DFT results

We ran r²SCAN+rVV10 on the etch step (*O)3SiCl + HF(g) + H2O(g) → (*O)2SiClF + *OH + H2O(g) (HF breaking the Si-O back bond, with H2O as the proton's relay) on α-cristobalite SiO2(101) at a single-silanol coverage of 4.9 groups/nm² (1.63 nm² supercell) and found that its final-state length of the newly formed Si–F bond is 1.59 angstrom and its final-state length of the newly formed O–H bond is 0.96 angstrom.
When the etch step (*NH)2(*O)SiF + HF(g) + NH3(g) → (*NH)(*O)SiF2 + *NH2 + NH3(g) (HF breaking the Si-N back bond, with NH3 as the proton's relay) on NH2/OH/NH-terminated a-Si2N2O (1.7, 3.4 and 3.4 groups/nm², respectively) (reactant geometry at the Si center: r(Si-F) = 1.59 Å, r(Si-O) = 1.64 Å, r(Si-N) = 1.69, 1.71 Å, the 1.71 Å bond dissociates, in-plane cell area 1.18 nm²) is calculated with r²SCAN+rVV10 (remark: its edge-sharing tetrahedra may be unusually reactive; one patch of a glass that a learned potential made; one site of one small amorphous model; the surface is metastable, as it has a lower form), the final-state length of the newly formed Si–F bond is 1.58 angstrom and the final-state length of the newly formed N–H bond is 1.01 angstrom.
When the etch step (*Si)2(*SiH)SiH + HF(g) → (*Si)2SiHF + *SiH2 (HF breaking the Si-Si dimer bond) on Si(100)-(2×1), with one H on each dimer atom (1.18 nm² cell) is calculated with r²SCAN+rVV10, the product-state length of the new Si-F bond is 1.61 angstrom and the product-state length of the new Si-H bond is 1.48 angstrom.
When the etch step (*Ge)2(*GeH)SiH + F2(g) → (*Ge)(*GeH)SiHF + *GeF (F2 breaking the Si-Ge back bond) on H-terminated Si0.5Ge0.5(100)-(2×1) with one H per dimer atom (attack on the 2.39 Å bond of the Si with pre-reaction bonds to H (1.49 Å) and Ge (2.38, 2.39, 2.45 Å), in a cell of 1.22 nm²) is calculated with r²SCAN+rVV10 (remark: one random arrangement of the alloy), the final-state length of the newly formed Si–F bond is 1.60 angstrom and the final-state length of the newly formed Ge–F bond is 1.80 angstrom.
When the etch step (*N)2(*NH)SiF + HF(g) → (*N)2SiF2···*NH2 (HF adding across the Si-N back bond (to *NH); biaxially strained by +4%) on β-Si3N4(0001) slab capped with 6.0 NH2/nm² and 6.0 NH/nm² (1.62 nm² supercell) is calculated with r²SCAN+rVV10, the final-state length of the newly formed Si–F bond is 1.71 angstrom and the final-state length of the newly formed N–H bond is 1.03 angstrom.